Simulation summary

compound  space group  functional  bulk modulus [GPa]
LiPdGa  P-3m1  DFT (r2SCAN)  93